Simulation summary

formula; space group; functional; result
Ca2Pt4AlSi3; P-4m2; r²SCAN; "absolute value of eQV_zz/h at the aluminum nucleus 4.07 MHz; highest zero-field quadrupole resonance frequency of the Al nuclei 1.22 MHz"
LaMgAuGa2; Imm2; r²SCAN; "absolute value of eQV_zz/h at the magnesium nucleus 5.43 MHz; highest zero-field quadrupole resonance frequency of the Mg nuclei 1.54 MHz"
CaPd4Sn6; I-42m; r²SCAN; "absolute value of eQV_zz/h at the palladium nucleus 27.9 MHz; highest zero-field quadrupole resonance frequency of the Pd nuclei 8.08 MHz"
CuZn2Ta2O8; C2/c; r2SCAN+U; "absolute value of eQV_zz/h at the zinc nucleus 19.3 MHz; highest zero-field quadrupole resonance frequency of the Zn nuclei 5.65 MHz; V_zz(Ta) 12.3 ×10²¹ V/m²; quadrupole asymmetry parameter for tantalum 0.55; absolute value of eQV_zz/h at the tantalum nucleus 947 MHz; highest zero-field quadrupole resonance frequency of the Ta nuclei 196 MHz"